Within rVV10, the (110) surface of USb [Pm-3m] (15.6 Å film) is found to have a surface energy of 0.95 J/m2.
A Pd-for-W substitution in hexagonal intermetallic WRh$_{3}$ [P6$_{3}$/mmc, no. 194] (1 out of 6) was studied in DFT-r2SCAN, where its substitution energy equals 1.43 eV.
The (0 1 0) surface plane of orthorhombic intermetallic MnFe$_{3}$Co$_{2}$ [Cmmm, no. 65] (film 6.0 angstroms in thickness) was studied in PBEsol+SOC, where its surface energy equals 2.73 J/m2.
A neutral O vacancy in HfZrO4 [I41/a] (24-atom cell) was studied in HSE06@PBE, where its calculated largest energy gap near the Fermi level equals 3.388 eV and its calculated HOMO-LUMO gap equals 1.864 eV.
Within DFT-PBEsol, a Pd-for-vanadium substitution in cubic Mg$_{2}$VO$_{4}$ (magnesium vanadium oxide) [Fd$\bar{3}$m, no. 227] (1 out of 4) is found to have a unit-cell parameter a of 8.422 Å, an avg. dopant–NN distance (4 neighbors) of 2.080 Å and a volume change per atom of 3.425 %.
A neutral Ga-on-Al antisite defect (next to 1 As and 3 P) in orthorhombic GaAl$_{3}$P$_{3}$As [Amm2, no. 38] (32-atom supercell, referenced to the pure elements) was studied in DFT-PBEsol, where its E$_{f}$ equals 0.33 eV.
Within r2SCAN+D3(BJ), rhombohedral Zr$_{3}$S$_{2}$Te$_{4}$ [R3, no. 146] is found to have a crystallographic density D$_{x}$ of 5.468 g/cm³, a mean nearest-neighbor separation of 2.704 Å, a unit-cell parameter a of 6.724 Å, a c of 19.73 Å and a mean nearest-neighbour (NN) distance of tellurium for a coordination number of 3 of 2.910 Å.
orthorhombic intermetallic Mn$_{5}$Ga$_{6}$ [Immm, no. 71] was studied in DFT-HSE06, where its calculated band gap equals 0.00 eV.
A two-dimensional crystal of monoclinic Sc$_{2}$Bi$_{2}$Sb$_{2}$Te$_{9}$ [Cm, no. 8] (2-layer) was studied in vdW-DF-cx, where its EA equals 4.21 eV.
The (1 0 0) surface plane of tetragonal BaMnFeP$_{2}$ (barium manganese iron phosphide) [I$\bar{4}$m2, no. 119] (film 5.7 angstroms in thickness) was studied in DFT-HSE06, where its calculated band gap equals 0.00 eV.
Within DFT-HSE06, an I-for-Se substitution (site 2 of 2) in monoclinic Cu$_{2}$CdSnSSe$_{3}$ [Cm, no. 8] (1 out of 12) is found to have a calculated HOMO-LUMO gap of 0.000 eV.
Within DFT-r2SCAN, trigonal MoAlN$_{2}$ (molybdenum aluminum nitride) [P3m1, no. 156] is found to have a D(E) averaged from about 0.2 eV below to about 0.2 eV above E$_{F}$ of 0.735 states/eV per atom and a ⟨v$_{F}$⟩ of 2.347 10⁵ m/s.
A neutral Al-on-As antisite defect (site 1 of 8) in monoclinic InAl$_{3}$B$_{4}$As$_{8}$ [Cm, no. 8] (48-atom supercell, referenced to the pure elements) was studied in DFT-r2SCAN, where its E$_{f}$ equals 3.01 eV.
The (11$\bar{2}$0) surface plane of rhombohedral Ti$_{3}$NbC$_{2}$N$_{2}$ [R3m, no. 160] (film 6.1 angstroms in thickness) was studied in DFT-r2SCAN, where its vacuum work function equals 3.56 eV.
monoclinic Al$_{3}$GaS$_{6}$ (aluminum gallium sulfide) [Cm, no. 8] was studied in r2SCAN+D3(BJ) (remark: doubtful: it includes the strain energy of another functional's geometry), where its mixing energy relative to Ga$_{2}$S$_{3}$ and Al$_{2}$S$_{3}$ in the I41md structure equals 1.626 meV/atom.
The (100) surface of MgLa2Y [I-4m2] (4.9 Å film) was studied in DFT-r2SCAN, where its surface energy equals 0.75 J/m2.
The (100) surface of SrRhCoSi2 [I-4m2] (4.0 Å film) was studied in HISS, where its D(E) averaged from about 0.2 eV below to about 0.2 eV above E$_{F}$ equals 0.467 states/eV per atom.
Within DFT-PBEsol, monoclinic Y$_{4}$Sn$_{3}$Si$_{5}$ (yttrium tin silicide) [C2, no. 5] is found to have a D(E) averaged from about 0.4 eV below to about 0.4 eV above E$_{F}$ of 0.414 states/eV per atom, a G$_{VRH}$ of 20.23 GPa, an E$_{Hill}$ of 55.58 GPa, a max. Γ phonon freq. (computed cell) of 414.4 cm-1, a Poisson's ratio (Voigt–Reuss–Hill average) of 0.374 and a longitudinal sound speed in the polycrystalline material of 4.357 km s⁻¹.
A neutral Se vacancy in rhombohedral CdZn$_{5}$S$_{3}$Se$_{3}$ [R3, no. 146] (24-atom supercell, referenced to the pure elements) was studied in DFT-HSE06, where its E$_{f}$ equals 3.18 eV.
The (11$\bar{2}$0) surface plane of trigonal Li$_{2}$TiN$_{2}$ (lithium titanium nitride) [P$\bar{3}$m1, no. 164] (film 7.6 angstroms in thickness) was studied in DFT-HSE06, where its ionization potential (IP) equals 4.23 eV.
Within MVS, the (11-20) surface of CaPtAs [P-6m2] (4.2 Å film) is found to have a D(E) averaged from about 0.2 eV below to about 0.2 eV above E$_{F}$ of 0.616 states/eV per atom.
A neutral Sn self-interstitial in orthorhombic intermetallic La$_{5}$Ir$_{2}$Sn [Fmmm, no. 69] (supercell of 32 atoms) was studied in DFT-r2SCAN, where its D(E) averaged from about 0.4 eV below to about 0.4 eV above E$_{F}$ equals 0.804 states/eV per atom.
Within DFT-PBEsol, orthorhombic Cu$_{2}$CdGeSe$_{4}$ [Fmm2, no. 42] is found to have a volume of 22.6 Å^3/atom.
Within SG4, the (1 0 1) surface plane of tetragonal intermetallic Rh$_{2}$NiGa$_{3}$ [P4/mmm, no. 123] (film 11.3 angstroms in thickness) is found to have a vacuum work function of 4.03 eV.